Simulation summary

ordered WSSe₀.₅Te₀.₅, freestanding sheet | r2SCAN (remark: doubtful) | electron affinity χ: 4.09 eV
ordered SnS₀.₅Se₁.₅, freestanding sheet | vdW-DF-cx (remark: doubtful) | electron affinity χ: 5.47 eV
ordered PbSe₀.₅Te₀.₅, freestanding sheet | rMS-RPBEl | electron affinity χ: 3.25 eV
ordered W₀.₅Mo₀.₅O₃, freestanding sheet | HSE12s (remark: doubtful) | electron affinity χ: 6.69 eV
MgSnSSe, freestanding sheet, +1.5% biaxial strain in its plane | PBEsol (remark: doubtful) | electron affinity χ: 4.41 eV
B₂NSb, freestanding sheet, +1.5% biaxial strain in its plane | r2SCAN | electron affinity χ: 4.33 eV
InSe, freestanding sheet, +0.8% uniaxial strain along a shortest lattice vector | PBE0@PBE | electron affinity χ: 3.92 eV
CrOCl, freestanding sheet, +0.5% uniaxial strain in its plane, at right angles to a shortest lattice vector | PBEsol+U | electron affinity χ: 5.13 eV
ZrS2, sheet | rSCAN | electron affinity χ: 5.30 eV
InSiTe3, sheet, -3% biaxial strain in its plane | TASK | electron affinity χ: 3.76 eV
ordered SnSe₀.₅Te₀.₅, freestanding sheet | HSE06 | electron affinity χ: 3.27 eV
ordered SnS₀.₅Se₀.₅, freestanding sheet, +1.5% biaxial strain in its plane | WC | electron affinity χ: 3.47 eV
GeSb₂Te₄, freestanding sheet, +2% uniaxial strain along a shortest lattice vector | LDA (remark: doubtful) | electron affinity χ: 5.07 eV
SnS₂, freestanding sheet, +3% biaxial strain in its plane | PBEsol+D3(BJ) | electron affinity χ: 5.35 eV
HfSn₂S₆, freestanding sheet | HSEsol | electron affinity χ: 5.48 eV
InSnSbTe₄, freestanding sheet | PBEsol (remark: doubtful) | electron affinity χ: 4.86 eV